Calculated properties

Crystal  Symmetry  Method  Remark  Energy per atom referenced to the I41/a structure [meV per atom]
YNbO4 (yttrium niobate)  P2/c  LDA  doubtful: it includes the strain energy of another functional's geometry  -11.76
CaWO4 (calcium tungstate)  P2/c  PBEsol  doubtful: two programs disagree under PBEsol  4.27